Computed values

We ran PBEsol on NaLaZn3CdP4 in Pm and found that its avg. distance from Cd to its 4 NNs is 2.556 Å and its avg. distance from Zn to its 4 NNs is 2.474 Å.
When Cd5S3Se2 in Cm is calculated with PBE, the avg. distance from Cd to its 4 NNs is 2.613 Å.